At the DFT-r2SCAN level, the (331) surface of Y-Ni-Ag compound Y4NiAg [F-43m] (spin-unpolarized) shows an E_surf of 1.17 J/m^2.
At the DFT-r2SCAN level, the (20-1) surface of Ba-Mg-Au compound BaMg11Au [C2/m] shows an E_surf of 0.76 J/m^2.